DFT (r2SCAN) predicts that an As dangling bond (backed by one Al, one Ga and one In) with added H near the interface of Al2O3 on As-terminated In0.5Ga0.5As(001) (0.8 Å into the In0.5Ga0.5As from interface 2, the lower As-terminated (001) face of In0.5Ga0.5As against Al2O3) (remark: one site in one model; a lower structure may be missing; not checked against measurements) has a binding energy relative to an isolated H atom with the Fermi level at the conduction band minimum of In0.5Ga0.5As (positive = bound) of 2.58 eV.
HISS predicts that substitutional N on an O site with added H near the amorphous HfO2/amorphous InGaZn4O7 interface (6.7 Å into the amorphous InGaZn4O7 from interface 1) (remark: one site in one model; includes a wider rearrangement of the stack; the passivant doesn't stay bonded at the defect; not checked against measurements) has a binding energy of H relative to a free H atom (positive if bound), charge state +1 before and after binding of 3.67 eV.
hybrid DFT (HSE06) predicts that near-interfacial V_O defect with one H atom added, a-SiO2 on a-InGaZnO4, model #2 (3.2 Å into the amorphous InGaZnO4 from interface 1) (remark: one site in one model; the passivant doesn't stay bonded at the defect; includes a wider rearrangement of the stack; an unsure charge correction; not checked against measurements) has an energy gain on capture of a free H atom (positive if bound), Fermi level at the a-InGaZnO4 conduction band minimum of 3.53 eV.
DFT (r2SCAN) gives an O vacancy with added H near the interface of amorphous Al2O3 on amorphous InGa3Zn2O8 (2.0 Å into the amorphous Al2O3 from interface 1) (remark: one site in one model; includes a wider rearrangement of the stack; an unsure charge correction; a lower structure may be missing; the passivant doesn't stay bonded at the defect; not checked against measurements) an energy gain on capture of a free H atom (positive if bound), Fermi level at the a-InGa3Zn2O8 valence band maximum of 5.45 eV, a binding energy of H relative to a free H atom (positive if bound), Fermi level at midgap of amorphous InGa3Zn2O8 of 4.59 eV and an energy gain on capture of a free H atom (positive if bound), Fermi level at the a-InGa3Zn2O8 conduction band minimum of 3.74 eV.
HISS gives an O dangling bond (back-bonded to two Hf atoms) with added H near the amorphous HfO2/monolayer WSe2 interface (1.4 Å into the amorphous HfO2 from interface 2) (remark: one site in one model; a lower structure may be missing; not checked against measurements) a binding energy (positive if bound) relative to a free H atom (Fermi level at the VBM of monolayer WSe2) of 3.83 eV, a binding energy (positive if bound) relative to a free H atom (Fermi level at mid-gap of monolayer WSe2) of 2.92 eV and a binding energy (positive if bound) relative to a free H atom (Fermi level at the CBM of monolayer WSe2) of 2.01 eV.
DFT (r2SCAN) gives V_O–H complex near the a-HfO2/a-In2O3 interface (2.0 Å into the amorphous HfO2 from interface 1) (remark: one site in one model; a lower structure may be missing; the passivant doesn't stay bonded at the defect; not checked against measurements) an energy gain on capture of a free H atom (positive if bound), Fermi level at the a-In2O3 valence band maximum of 5.03 eV, a binding energy of H relative to a free H atom (positive if bound), Fermi level at midgap of amorphous In2O3 of 4.47 eV and an energy gain on capture of a free H atom (positive if bound), Fermi level at the a-In2O3 conduction band minimum of 3.91 eV.
HISS gives substitutional W on an In site with added H near the amorphous HfO2/amorphous In3GaZn2O8 interface (1.3 Å into the amorphous In3GaZn2O8 from interface 1) (remark: one site in one model; includes a wider rearrangement of the stack; not checked against measurements) a binding energy of H relative to a free H atom (positive if bound), charge state +2 before and after binding of 1.89 eV and a binding energy of H relative to a free H atom (positive if bound), charge state +1 before and after binding of 2.50 eV.